Within PBEsol+DMFT, Mg₄CoCu₃ in P4/mmm is found to have a maximum PM-phase persistent d-shell moment of 0.625 Bohr magnetons, a largest instantaneous d-shell magnetic moment of 1.381 Bohr magnetons and a mass enhancement factor of 1.667.
cubic calcium metagermanate perovskite in Pm3̄m was studied in MACE-MPA-0 (machine-learned potential), where its ΔHf equals -2.33 eV atom⁻¹. In experiments on CaGeO3 (triclinic, P-1), the formation enthalpy is -1285.3 kJ/mol (298 K).
Within PET-OMat-S (machine-learned potential), Co2Ir2Rh in P4/n (2 + 2 superlattice) is found to have a GH of 142.1 GPa, a polycrystalline Young's modulus (Hill) of 346.8 GPa, a VRH Poisson's ratio of 0.220, a longitudinal wave velocity of the polycrystalline aggregate of 5.079 km s⁻¹, a polycrystalline shear wave velocity of 3.042 km s⁻¹ and a Debye temperature from elastic constants of 425.2 K.
Ta₃FeNi in Cmme (SL with (m, n) = (2, 2)) was studied in PET-OMat-S (machine-learned potential), where its ΔHf equals -0.08 eV atom⁻¹.
CdPbAsP in P4̄ (SL with (m, n) = (2, 2)) was studied in GGA-PBEsol, where its ΔHf equals 0.10 eV atom⁻¹.
Within HSE, SrNiS3 in P63/mmc is found to have a ΔHf of -0.93 eV atom⁻¹.
Within SevenNet-0 (machine-learned potential), Y2Co4SiGe in Amm2 (1 + 1 superlattice) is found to have a GH of 48.64 GPa, a polycrystalline Young's modulus (Hill) of 130.3 GPa, a maximum phonon frequency at Γ (simulation cell) of 372.4 cm-1, a VRH Poisson's ratio of 0.339, a longitudinal wave velocity of the polycrystalline aggregate of 5.457 km s⁻¹ and a polycrystalline shear wave velocity of 2.691 km s⁻¹.
Within rev-vdW-DF2, Sn₄S₂Se₅Te in P3m1 is found to have a ΔHf of -0.33 eV atom⁻¹.
Within PBEsol+DMFT, FeCoNi2 in P4/mmm is found to have a maximum PM-phase persistent d-shell moment of 2.296 Bohr magnetons and a largest instantaneous d-shell magnetic moment of 2.611 Bohr magnetons.
TaWRh4Ni2 in Amm2 (1 + 1 superlattice) was studied in HSE, where its theoretical energy gap equals 0.00 eV.
MgCdSe₂ in I4̄2d was studied in GGA-PBEsol, where its ΔHf equals -0.88 eV atom⁻¹.
Ca₂CuZn₄Ge₃ in P4̄m2 was studied in r²SCAN, where its volume per atom equals 18.3 Å³ per atom.
TaNbPt in Fmmm was studied in HISS+SOC, where its electronic DOS in a window of about ±0.4 eV centered on the Fermi energy equals 0.517 states/eV per atom.
Ru2CoNi2Al3 in R3m was studied in GGA-PBEsol, where its ΔHf equals -0.44 eV atom⁻¹.
Within HSE, CsNaZn₂P₂ in P4mm is found to have a lattice parameter along the a axis of 4.130 Å, a lattice constant c of 8.715 Å, a calculated density of 3.894 g/cm³, an average distance from each atom to its closest neighbor of 2.742 Å and an avg. distance from P to its 4 NNs of 2.516 Å.
TiZnGa in P6₃/mmc was studied in HSE, where its ΔHf equals -0.35 eV atom⁻¹.